{"compound": "alpha-Ti", "space_group": "P63/mmc", "system": "at 15 GPa", "method": "GFN1-xTB (tight binding)", "wavenumber of the lowest-lying optical phonon at the Brillouin zone centre (negative if imaginary) [1/cm]": 158.8}
{"compound": "trigonal MoWGe", "space_group": "P3m1, #156", "method": "PET-OMat-S (machine-learned potential)", "atomic volume [Å^3/atom]": 16.0}
{"compound": "cubic platinum", "space_group": "Fm-3m, #225", "system": "+1.5% equibiaxial strain in (001)", "method": "GFN1-xTB (tight binding)", "strain energy [meV per atom]": -0.794, "mean in-plane stress σ∥ (positive = tensile) [GPa]": -0.122}
{"compound": "antifluorite sodium selenide", "method": "mBJ", "remark": "doubtful", "hole effective mass mh* harmonically averaged over directions [m_e]": 1.504}